Computed values

DFT-r2SCAN gives the N dopant at the O site of amorphous Ga-Zn-O with cation ratio Ga:Zn = 1:5 (at an O site originally bonded to Zn at 1.82 Å, Zn at 2.05 Å, Zn at 2.12 Å, Zn at 2.18 Å, Fermi level at the conduction band minimum, against ½N2 and ½O2) (remark: a learned potential made the glass; not checked against measurements, and a related check on crystals missed; one site in one model; the holes would rather be in the valence band) a formation energy in charge state +1 of 5.74 eV.
HSE06 on r2SCAN geometries gives an H atom (neighbours Zn at 1.76 Å (which has 4 O); nearest O at 2.40 and 2.43 Å) with the most spin in its sphere at interstitial H (charge 0; as H on metal; nearest metals Zn at 1.8 Å, Zn at 2.4 Å, Ga at 2.4 Å, In at 2.5 Å and In at 2.9 Å) in amorphous InGaZnO₄ (remark: a learned potential made the glass; this form is never the stable one in HSE06) a s-projected atomic spin population (PAW sphere) of 0.265 electrons.
ωB97X-D3(BJ) predicts that the homogeneous gas-phase protolytic reaction between B(CH₃)₃ and HCl producing BCl(CH₃)₂ and CH₄ has a new B–Cl bond length in the first product of 1.78 Å, a Mayer bond order of the new B-Cl bond in the first product of 1.27, a q_Hirshfeld(B) in product 1 of 0.20 e, a length of the new hydrogen–carbon bond in the second reaction product of 1.10 Å and a Mayer bond order (MBO) of the newly formed H–C bond in the second product of 1.00.
rev-vdW-DF2 gives HCHO adsorbed on bare CoSi2(111), ending in a Si-Co-Si trilayer (coverage 0.91 per nm², intact) a shortest O-Si bond length between adsorbate and surface of 1.76 Å.
DFT-HSE06 predicts that Os on Hf's site in monoclinic HfO2 (P21/c) (in its lowest form at each charge) (remark: the supercell may bias an open shell's anisotropy; not checked against measurements) has a strain derivative of the defect formation energy, dE_f/dε, for biaxial tension in the (001) plane, q = -1, E_F at the VBM of 10 meV/% and a strain coefficient of the formation energy for uniaxial stress along [100], tension positive, charge state q = -1, E_F = VBM of -49 meV/%.
PBE0-D3(BJ)//ωB97X-D3(BJ) gives gaseous WFCl2⁻ (quintet, anion of: dichlorofluorotungsten) (remark: a ground state's spin is unsure) a triplet–quintet electronic energy gap, E(triplet) − E(quintet) of 0.25 eV.
PBEsol on r2SCAN+rVV10 geometries predicts that rutile TiO2 with 1 Zr for Ti in 8 formula units (stress-free, space group C2/m, the ideal rutile cell's axes a ≤ b) (remark: this method missed its lab check) has a high-frequency dielectric constant along a of 6.83, a high-frequency dielectric constant along b of 6.83 and an ε_∞ (E ∥ c) of 8.14.
HSE06 on r2SCAN geometries predicts that a Ga atom (bonded to 5 O; 3.06 Å from the defect) at an O vacancy (charge +2; the missing O was bonded to 1 In and 2 Ga; nearest metals Ga at 2.1 Å, Ga at 2.3 Å, Ga at 2.5 Å, In at 2.9 Å and Ga at 2.9 Å) in amorphous In-Ga-Zn oxide (In:Ga:Zn = 1:4:1) (remark: such values missed their lab check; a learned potential made the glass) has a gallium-71 quadrupolar coupling C_Q of -17.1 MHz.
optB88-vdW//rev-vdW-DF2 gives CO on oxygen-covered, Al-terminated θ-CuAl₂(001) (O coverage 10.9 nm⁻²) (1.46 nm² cell) (remark: the same calculation in rev-vdW-DF2 missed its lab check on clean surfaces; the surface itself rearranges; the layer rearranges into a higher form than its reference, and a lower one may exist; an adsorbed state may be short-lived; the layer has a lower arrangement that the search missed; may include a further rebuilding of the surface) an adsorption energy E_ads (negative = bound) of -1.25 eV and a change in E_ads with respect to the pristine surface (positive = less strongly bound) of -0.38 eV.
DFT-HSE06 predicts that a N₂_i molecule in a-In-Ga-Zn-O at an In:Ga:Zn atomic ratio of 3:1:1 (at a site beside a void where it rests at charge 0 as an N2 molecule, with N bonded to no metal, and N bonded to no metal, Fermi level at the conduction band minimum, against N2 gas) (remark: a learned potential made the glass; not checked against measurements; without dispersion; one site in one model) has a formation energy in charge state 0 of 0.40 eV.
DFT-r2SCAN gives a stack of orthorhombic Hf0.5Zr0.5O2 between W(001) electrodes (interface 2) (remark: one small model of the interface) a metal gate/oxide interface bond density for W-O bonds of 9.0 per nm², a d_avg(W-O) across the electrode/oxide interface of 1.98 Å, a metal gate/oxide interface bond density for W-Zr bonds of 1.5 per nm² and a d_avg(W-Zr) across the electrode/oxide interface of 3.34 Å.
B2GP-PLYP-D3(BJ)//ωB97X-D3(BJ) predicts that the Cl-loss channel forming SeO⁻ in DEA to gaseous SeOCl (remark: not checked against measurements) has a thermochemical reaction threshold ΔE(0 K) of 0.84 eV.
r2SCAN+rVV10 predicts that an unsupported (100) slab of rutile TiO₂ (space group P42/mnm) containing 8 cation layers (bare) (remark: not checked against measurements; these methods wrongly put other TiO2 phases below rutile) has an energy relative to bulk rutile (P42/mnm) of 246.5 meV per cation.
RPBE on r2SCAN+rVV10 geometries predicts that single Sr atom on freestanding pristine hexagonal bilayer SiO₂ (remark: not checked against measurements) has an out-of-plane migration barrier through the layer from the landing site of 2.05 eV.
ωB97M-V with measured sublimation enthalpies and rev-vdW-DF2's formation energy of the solid predicts that the reaction 2 Ir(CH2CHCH2)(CO)3(g) + 11 AlH3(N(CH3)3)(g) → Ir2Al9(s) + 2 AlH2(CH2CHCH2)(g) + 11 N(CH3)3(g) + 6 CO(g) + 29/2 H2(g) (remark: this method missed its lab check) has a heat of reaction at 298 K (ΔH) of -0.43 eV.
r2SCAN+rVV10 gives PH₃ on bare C-type (bixbyite) In₂O₃(111) (coverage 0.56 per nm², intact) (remark: electrons probably enter the slab's conduction band, so it's sensitive to the cell and method; a lower structure may have been missed; a bond of the surface opens) an adsorbate net charge from Bader analysis of 1.53 e and a vacuum energy level shift on adsorption of -1.20 eV.
r2SCAN+rVV10 predicts that atomic F adsorbed on fluorinated α-Al2O3(0001), with 15.3 bridging F per nm² (coverage 0.73 per nm²) (remark: the gap nearly closes, so it's sensitive to the cell and method; a bond of the surface opens) has an adsorbate net charge from Bader analysis of -0.86 e, a vacuum energy level shift on adsorption of -0.03 eV and an unsigned net spin moment of the adsorbate by Hirshfeld population analysis of 0.00 Bohr magnetons.
rev-vdW-DF2//r2SCAN+rVV10 gives the etch reaction NiCl2(s) + 2 Hdmae(g) → Ni(dmae)2(g) + 2 HCl(g) (dmae = 2-dimethylaminoethoxide) of bulk NiCl₂ crystal (R-3m) (remark: only r2SCAN+rVV10 has a lab check's verdict; another spin state is close in energy) a net reaction energy per atom removed of 1.40 eV.
transition-state theory on ωB97M-V//PBE0-D3(BJ) predicts that the gas-phase reaction Sn(OiPr)4 + H2O → Sn(OH)(OiPr)3 + iPrOH (remark: not checked against measurements; the saddle lies below the separated products; the reactants first form a complex; the barrier from the reactants' complex may be much higher) has a log10 of the pseudo-first-order rate coefficient (s⁻¹) at 200 °C under 100 Pa of the co-reactant of 3.2, a log10 of the pseudo-first-order rate coefficient (s⁻¹) at 300 °C under 100 Pa of the co-reactant of 3.1 and a log10 of the pseudo-first-order rate coefficient (s⁻¹) at 400 °C under 100 Pa of the co-reactant of 3.1.
DFT-r2SCAN predicts that an O atom (bonded to 3 In and 1 Zn; 2.94 Å from the defect) at interstitial H (charge +1; as a hydroxyl; nearest metals In at 2.6 Å, Ga at 2.6 Å, In at 2.7 Å, Ga at 2.8 Å and In at 2.8 Å) in amorphous In-Ga-Zn oxide (In:Ga:Zn = 2:1:1) (remark: such values missed their lab check; a learned potential made the glass; the sign means little, as η is near 1) has a NQCC C_Q for ¹⁷O of 1.55 MHz and an asymmetry η_Q of the quadrupole coupling tensor of 0.96.
HSE06 on r2SCAN geometries gives interstitial Ru in amorphous Y₂Si₂O₇ (charge 0, mean over cells) (remark: not checked against measurements; a learned potential made the glass; a saddle is unconfirmed) an overall barrier to travel 10 Å from the most stable position of 2.66 eV.
optB86b-vdW predicts that a 5-layer stack of MoS2 in AbA CaC AbA BcB CbC stacking (sites lettered from the bottom, anions in capitals) (remark: not checked against measurements) has a mean electrostatic potential at the atomic positions in layer 2 referenced to that in layer 1 (bottom layer counted first) of 65.5 mV, a mean electrostatic potential at the atomic positions in layer 3 referenced to that in layer 2 (bottom layer counted first) of -58.1 mV, a mean electrostatic potential at the atomic positions in layer 4 referenced to that in layer 3 (bottom layer counted first) of -59.6 mV and a mean electrostatic potential at the atomic positions in layer 5 referenced to that in layer 4 (bottom layer counted first) of -9.2 mV.
r2SCAN+rVV10 gives NMe3 adsorbed on amorphous SiO2 with 4.1 OH per nm² (coverage 0.69 per nm², intact) (remark: this method missed its lab check; one small patch, and a learned potential made the glass; the surface is metastable, as it has a lower form; at best metastable, as a reacted form is lower in r2SCAN+rVV10) an adsorption energy (negative if bound) of -0.96 eV.
HSE06 ΔSCF on r2SCAN+rVV10 geometries gives a C atom (bonded to 3 H and Ga; one of 3 alike) of intact adsorbed GaMe3 on a-Si₃N₄ surface at coverages of 4.3 nm⁻² for NH₂ and 4.3 nm⁻² for NH (coverage 0.86 per nm²) (remark: not checked against measurements; one small patch, and a learned potential made the glass; the surface is metastable, as it has a lower form) a shift in carbon 1s binding energy from that of carbon bonded to 3 H and Ga in trimethylgallium vapour of -2.29 eV.
r2SCAN+rVV10//rev-vdW-DF2 gives the (100) surface of RhSi (Pnma) (outer planes as cut: Si/Rh2/Si/Si at depths of 0.0/1.0/2.1/2.8 Å, axes: 5.6 × 3.1 × 6.4 Å) (remark: not checked against measurements) a specific surface energy of 2.9 J/m².
harmonic transition-state theory on rev-vdW-DF2 gives the surface reaction AlH₃_ads → AlH₂_ads + H_ads on single-crystal W(110) (remark: this method missed its lab check on barriers) a log10(k_1/s⁻¹), forward step, T = 200 °C of 12.8, a log10(k_1/s⁻¹), forward step, T = 300 °C of 12.8, a log10(k_1/s⁻¹), forward step, T = 400 °C of 12.8, a 300 °C reverse rate constant per site at unit coverages, log10(k/s⁻¹) of 11.2 and a common logarithm of the reaction probability per molecule striking the surface from the gas at 300 °C of 0.0.
DFT-HSE06 predicts that C_Si–v_Si in zincblende SiGe (F4̄3m, #216) (an ordered alloy, charge -1, spin 1/2, about Cs symmetry, nucleus: C with 4 Ge at 2.07 to 2.09 Å, part of the defect, 4.51 Å from the atom with the most spin) (remark: the ground state is unsure; may be spin-contaminated; rough, as it's sensitive to the k-mesh) has a ¹³C isotropic hyperfine parameter a_iso of -26.1 MHz and a b(¹³C) (where A∥ = a + 2b) of -2.56 MHz.
ωB97M-V/C-PCM//B3LYP-D4 predicts that the aqueous reaction with reactants H₂O and Zr(OH)₃(NHZrF₃) and products Zr(OH)₃(NH₂) and ZrF₃(OH) (undissociated molecules at 1 mol/L in pure water, no explicit solvent) (remark: checked against only a few measurements) has a Gibbs free energy of reaction at 25 °C of -47.9 kJ/mol.
r2SCAN on r2SCAN+rVV10 geometries gives a surface Mo atom (bonded to H and 10 Mo, and to C of the adsorbate; level with the adsorbate-free surface's top heavy atom; one of 2 alike) beside intact adsorbed Pt(MeCp)Me3 on adsorbate-free Mo (110) facet (coverage 0.89 per nm²) (remark: partly dissociated, with a bond stretched by over 18%) a net Bader charge of the molybdenum atom in the ground state of 0.13 e, a Q_Bader of Mo (final state, incl. core-hole charge) of -0.33 e and a range of initial-state Mo 3d5/2 core-level shifts among like atoms (max − min) of 0.20 eV.
DFT-r2SCAN gives an O atom (bonded to 2 Ga and 1 Zn; 2.92 Å from the defect) at an O vacancy holding two H (charge 0; as two H on metals; the missing O was bonded to 1 In, 1 Ga and 2 Zn; nearest metals Zn at 2.0 Å, Zn at 2.0 Å, Ga at 2.5 Å, In at 2.8 Å and Zn at 3.1 Å) in amorphous In-Ga-Zn oxide (In:Ga:Zn = 2:1:2) (remark: not checked against measurements; a learned potential made the glass; includes a lasting rearrangement of the glass; with the core hole its sign may differ) an initial-state chemical shift of the O 1s binding energy from its mean in the defect-free film of 0.61 eV and an O 1s binding energy shift in the initial-state approximation, relative to the same atom without the defect of 0.37 eV.
PBE0-D3(BJ) predicts that gaseous AlMe2Cl(NHMe2) has a central-atom-to-ligand Al-C distance of 1.962 Å, a central-atom-to-ligand Al-Cl distance of 2.172 Å, a central-atom-to-ligand Al-N distance of 2.044 Å, an IAO charge on the central Al of 1.04 e and a QTAIM charge on the central Al of 2.37 e.
RPBE predicts that Cl substituting for Ti at the coincidence interface of C54 TiSi2(001) with Ti-terminated TiN(111) (one solute atom per 1.38 nm², matched at 7:19 surface cells, rotated by 4.2°, TiN strained by -3.1% and -3.6%, with a the shortest axis and c the longest) (remark: the same calculation in r2SCAN missed its lab check; an idealized interface, with no sites tried inside the TiN; the host has moments that may be an artifact; the interface was relaxed in a higher electronic state; the conductor would break within itself first) has a change in ideal work of separation per segregant atom, Rice-Wang thermodynamic model, segregant on the TiSi₂ fracture surface (negative if embrittling) of -3.12 eV.